Simulation summary

SrBe(OH)4 in I41/acd
functional: r2SCAN shifted to the HSE06 gap
refractive index at 589 nm (E ⊥ c): 1.57
c-axis refractive index at 589 nm: 1.55

SnCaK2Se4 in I-42m, #121
functional: r2SCAN+rVV10 shifted to the HSE06 gap
refractive index at 589 nm (E ⊥ c): 2.41
c-axis refractive index at 589 nm: 2.52

LaSiP3 in Pna21, #33
functional: r2SCAN shifted to the HSE06 gap
refractive index for 589 nm light polarised parallel to the a-axis: 3.60
refractive index along the b axis at 589 nm: 3.93
c-axis refractive index at 589 nm: 3.90

C14H20N2S2 in P-1, #2
functional: r2SCAN+rVV10 shifted to the HSE06 gap
real part of the refractive index at 589 nm with the electric field 51° off the a axis: 1.75
real part of the refractive index at 589 nm with the electric field 47° off the a axis: 1.81
refractive index n at 31° from [010] (λ = 589 nm): 1.92